Calculations on Li2Ca7TlN2 in Cmmm, orthorhombic with DFT-r2SCAN yield a reflectance trough wavelength of 410 nm and a R at the reflectance dip of 23 %.
With DFT-r2SCAN, we obtain for Ba5LaPd4 in C2/m a 44 component of the elastic stiffness tensor in Voigt notation of 10.6 GPa, a 55 component of the elastic stiffness tensor in Voigt notation of 8.7 GPa, a 66 component of the elastic stiffness tensor in Voigt notation of 10.1 GPa, a 15 component of the elastic stiffness tensor in Voigt notation of 2.2 GPa, a 25 component of the elastic stiffness tensor in Voigt notation of -1.6 GPa and a 35 component of the elastic stiffness tensor in Voigt notation of -2.8 GPa.
Calculations on Zr3CoGa3 in C2/m with DFT-r2SCAN yield a density of electronic states at ε_F of 0.52 per eV per atom.
Calculations on DyCo4B4 in P42/nmc with DFT-r2SCAN yield a shear modulus of 118 GPa, a Young's modulus of 304 GPa, a Poisson's ratio ν of 0.29, a calculated density of 8.51 g/cc, a bulk modulus B of 237 GPa and an A^U of 0.63.
Calculations on CeZn11 in I41/amd, tetragonal with DFT-r2SCAN yield a mean Ce Bader volume of 21.7 Å^3 and a mean Zn Bader volume of 15.0 Å^3.
With r²SCAN+rVV10, we obtain for AlSnS2 in P3m1, trigonal an electric field gradient (EFG) V_zz at aluminum nuclei of 0.26 ×10²¹ V/m², an Al-site field-gradient asymmetry parameter of 0.00, an Al quadrupolar coupling constant C_Q (absolute value) of 0.928 MHz and a highest Al NQR frequency of 0.278 MHz.
Calculations on La2Rh4Zn3 in Cmce with DFT-r2SCAN yield an optical reflectivity R at 450 nm of 53 %, an optical reflectivity R at 550 nm of 55 %, an optical reflectivity R at 633 nm of 55 % and an optical reflectivity R at 650 nm of 55 %.
Calculations on Pt5Sb2 in Cmcm, orthorhombic with DFT-r2SCAN yield an E_form of -0.30 eV atom⁻¹.
With DFT-r2SCAN, we obtain for Ba3Rh4Cu2 in C2/m, monoclinic a 11 component of the elastic stiffness tensor in Voigt notation of 100 GPa, a 12 component of the elastic stiffness tensor in Voigt notation of 31.4 GPa, a 13 component of the elastic stiffness tensor in Voigt notation of 44.7 GPa, a 22 component of the elastic stiffness tensor in Voigt notation of 138 GPa, a 23 component of the elastic stiffness tensor in Voigt notation of 55.5 GPa and a 33 component of the elastic stiffness tensor in Voigt notation of 123 GPa.
With r²SCAN+rVV10, we obtain for TlSrVS4 in P21/m, monoclinic a V/N of 25.9 A^3/atom.
Calculations on CsCrSe3 in P-1 with r²SCAN+rVV10 shifted to the HSE06 gap yield an index of refraction at 589 nm for light polarized 23° from the c-axis of 2.11, a 589 nm refractive index along an indicatrix axis inclined at 42° to a of 2.75 and a RI (λ = 589 nm, close to the ac-plane normal) of 3.07.
Calculations on Sc2MnPtC in P4/mmm, tetragonal with DFT-r2SCAN yield a bulk modulus of 133 GPa.
Calculations on V4O5F7 in P1, triclinic with r²SCAN+U yield a shear modulus of 47.3 GPa, a Young's modulus of 96.0 GPa, a Poisson's ratio ν of 0.02, a calculated density of 3.48 g/cc, a bulk modulus B of 26.2 GPa and an A^U of 2.4.
Calculations on Y3SbO3 in C2/m with r²SCAN shifted to the HSE06 gap yield a n_b(589 nm) of 3.17, a 589 nm refractive index along an indicatrix axis inclined at 14° to a of 2.84 and an index of refraction at 589 nm for light polarized 43° from the c-axis of 3.14.
Calculations on cobalt pyrophosphate in P21/c, monoclinic with r²SCAN+U yield a bulk modulus of 120 GPa.
Calculations on Ba2SrPt9 in R-3m, rhombohedral with DFT-r2SCAN yield a CIELAB lightness of 80, a color coordinate a* of 1, a b* of 4 and a CIELAB chroma of 5.